DFT results

At the rMS-RPBEl level, CsRbK2Zn2O4 in Amm2, orthorhombic shows a volume of 25.3 Å³/atom.

At the PBEsol level, NaScPb2O6 in R3, rhombohedral shows an electron effective mass of 0.41 m_e.

At the HSE06 level, barium zinc oxide in P3121, trigonal (-3% [1-100] uniaxial strain, lateral dimensions fixed) shows a lowest optical phonon at the zone centre (negative if imaginary) of 72.78 cm⁻¹.

At the r2SCAN level, Mg2Cd3SeTe4 in R3m, rhombohedral shows a lowest optical phonon at the zone centre (negative if imaginary) of 22.48 cm⁻¹.

According to vdW-DF3-opt1, Li2TlGaTe4 in I-4, tetragonal (uniaxial [001] strain of +2%) has a calculated band gap of 0.99 eV.

At the LDA level, TaNb2W3 in P4/mmm shows a volume of 16.2 Å³/atom.

At the r2SCAN level, CrB-type YGe (uniaxial [100] strain of -3.6%) shows a volume of 22.5 Å³/atom.

At the PBEsol level, KNa2VO4 in I-42m shows a volume of 15.0 Å³/atom.

At the BEEF-vdW level, AlB2-type zirconium boride shows a formation energy of -1.02 eV/atom. In the lab, it shows a formation enthalpy of -78 kcal/mol (hexagonal).

According to r2SCAN, La2CuSi in Fm-3m has a volume of 25.1 Å³/atom.

At the r2SCAN level, SnGe4C in Imm2 (at 3 GPa) shows a lattice constant a of 3.784 Å, a lattice constant b of 3.832 Å, a lattice constant c of 16.42 Å, a density of 5.877 g/cm³, a mean distance to the nearest neighbour of 2.282 Å and a mean distance from the C site to its 4 nearest neighbours of 2.199 Å.

At the optPBE-vdW level, Nb3Ge5As in C2, monoclinic shows a formation energy of -0.28 eV/atom.

According to rSCAN, NaLiO in F-43m has a formation energy of -1.51 eV/atom.

At the r2SCAN level, Nb7Pt in I4/mmm, tetragonal shows a lowest optical phonon at the zone centre (negative if imaginary) of 108.1 cm⁻¹.

At the PBEsol level, PtSbSe in Pmn21 shows a lowest optical phonon at the zone centre (negative if imaginary) of 66.62 cm⁻¹, an electron-phonon coupling constant λ of 0.510 and an electrons' mean free path at 300 K of 5.654 nm.

According to optB86b-vdW, MnCoPtNi in Pmmm, orthorhombic (-1.5% equibiaxial strain in (001)) has a calculated band gap of 0.00 eV.